Simulation summary

compound  symmetry  system  functional  remark  result  measured
SrRuGe3  P63/mmc  (11-20) surface, 9.2 Å film  HISS  -  D(E) averaged from about 0.2 eV below to about 0.2 eV above EF 0.356 states/eV per atom  -
Ag4Al5  P-1, #2  -  HSEsol  -  D(E) averaged from about 0.2 eV below to about 0.2 eV above EF 0.256 states/eV per atom  -
(11-20) GdPtP surface  P-6m2, #187  4.1 Å film  SevenNet-l3i5 (machine-learned potential)  -  specific surface energy 1.24 J/m2  -
A15 Cr3Si  -  Y atom occupying a Cr lattice site, 1 in 24  PET-OMat-S (machine-learned potential)  -  substitution energy E_sub 3.65 eV  -
MnFeSi4  P4/mmm, #123  Ga atom occupying a Si lattice site (next to 4 Mn and 1 Si), 1 in 36  r²SCAN  -  unit-cell edge length a 2.713 Å; lattice constant c 10.26 Å; mean dopant–neighbour distance over the 5 closest atoms 2.458 Å; change in average atomic volume 0.482 %  -
Fe2Si  P-3m1, #164  As atom occupying a Si lattice site, 1 in 12  PBEsol  -  unit-cell edge length a 3.892 Å; lattice constant c 4.793 Å; mean dopant–neighbour distance over the 8 closest atoms 2.384 Å; change in average atomic volume 0.802 %  -
SiO2  R-3, #148  Ge atom occupying a Si lattice site, 1 in 12  PBE0  doubtful: the cell isn't fully relaxed  calculated largest energy gap near the Fermi level 7.973 eV; calculated E_LUMO − E_HOMO 7.973 eV  undoped SiO2 (quartz, P3121): band gap = 9.0 eV (approximate)
FePt2Ni  I-4m2, #119  -  HISS  -  net magnetic moment μ 1.31 μB per atom  -
Hf5Ge3  P63/mcm, #193  Mg atom occupying a Hf lattice site (15-fold site), 1 in 20  HSE06  -  D(E) averaged from about 0.4 eV below to about 0.4 eV above EF 0.361 states/eV per atom  -
MnPd4Zn3  Pmmm  -  HSE06  -  net magnetic moment μ 0.61 μB per atom  -
IrPdSi2  P21/m  -  r²SCAN+SOC  -  D(E) averaged from about 0.2 eV below to about 0.2 eV above EF 0.210 states/eV per atom  -
Mg2Pd4AuBi  R-3m, #166  neutral Mg-on-Bi antisite defect, 32-atom cell, from the pure elements  r²SCAN+SOC  -  formation enthalpy -1.16 eV  -
Sr3Pd4Bi2Sb2  P-3m1  In substituting for Bi, 1 in 8  PET-OMat-S (machine-learned potential)  -  substitution energy E_sub -0.29 eV  -
LiSr2AgO4  P4/mmm, #123  neutral Ag-on-Li antisite defect, 32-atom cell  PBEsol  -  calculated E_LUMO − E_HOMO 0.000 eV  -
ordered Ba0.5Sr0.5F  R-3m, #166  -  HSE06  -  D(E) averaged from about 0.2 eV below to about 0.2 eV above EF 0.191 states/eV per atom; average vF 3.110 10⁵ m/s  -
Ta5WRu4  P4/mmm  -  mBEEF  doubtful: it includes the strain energy of another functional's geometry  E_f -0.31 eV per atom  -